{"compound": "tetragonal CuGaSiSe4", "space_group": "I-4", "method": "PET-MAD-S 1.6 (machine-learned potential)", "G_VRH [GPa]": 26.01, "VRH-averaged elastic modulus E [GPa]": 65.11, "elastic modulus C11 [GPa]": 66.30, "elastic modulus C12 [GPa]": 23.49, "elastic modulus C13 [GPa]": 37.40, "elastic modulus C33 [GPa]": 67.29}
{"compound": "trigonal NaInRuH6", "space_group": "P312", "method": "DFT (LDA)", "volume [Å3/atom]": 10.8}
{"compound": "tetragonal Ti2Pd2NiCuZn2", "space_group": "P-4m2", "method": "DFT-r2SCAN", "remark": "doubtful: the k-mesh, or the interpolation on it, may be too coarse", "a [Å]": 4.270, "cell length c [Å]": 6.053}
{"compound": "rhombohedral In5PSb4", "space_group": "R3m", "system": "-1.5% biaxial strain parallel to (0001)", "method": "HISS", "volume [Å3/atom]": 31.7}
{"compound": "MoRu3Al2", "space_group": "P4/mmm", "method": "SG4", "remark": "without LO-TO splitting", "highest-frequency Γ mode without LO–TO splitting [cm-1]": 352}
{"compound": "monoclinic Ge2STe", "space_group": "Cm", "method": "DFT-PBEsol", "volume [Å3/atom]": 22.8}
{"compound": "Ta4NiIr7", "space_group": "C2/m", "system": "-1% biaxial strain in the (001) plane", "method": "PET-OMat-S (machine-learned potential)", "softest optical mode frequency at q = 0 (negative if unstable) [cm-1]": 58.31}
{"compound": "γ-Ge3N4", "space_group": "Fd-3m", "system": "+2% uniaxial strain along [001], other dimensions held", "method": "evGW0@PBEsol", "calculated smallest valence-to-conduction band gap at the same k-point [eV]": 3.111}